Crystal & Space group & Case & Functional & Remark & Result \\
\hline
Ta2IrGa3 intermetallic & #194 & neutral iridium vacancy, 36-atom cell & HISS & doubtful: the average over energy may be far from the value at the Fermi level itself, and can even change the other way & DOS within ~0.4 eV of EF 0.386 states/eV per atom \\
tantalum disulfide & #166 & - & LDA & - & DOS within ~0.4 eV of EF 0.474 states/eV per atom \\
NbCoGe & F-43m & - & HSE06 & - & volume per atom 14.9 A^3/atom \\
lanthanum nickel silver silicide LaNiAgSi2 & #129 & - & PBEsol+DMFT & - & max. long-lived d moment (PM state) 0.030 μ_B; largest equal-time local magnetic moment of any d shell 0.997 μ_B; quasiparticle mass renormalisation 1.055 \\
TaHfS3Se & #6 & sheet, 2 layers & r²SCAN & - & DOS within ~0.2 eV of EF 0.374 states/eV per atom \\
mercury zinc sulfide HgZn2S3 & #36 & - & PET-OMAD-S (machine-learned potential) & - & volume per atom 21.0 A^3/atom \\
TaTiCN & #160 & - & mTASK & - & DOS within ~0.4 eV of EF 0.290 states/eV per atom \\
Zr6C2NSe3 & #12 & iodine-for-selenium substitution (site 1 of 2), 1 in 9 & r²SCAN & - & DOS within ~0.4 eV of EF 0.402 states/eV per atom \\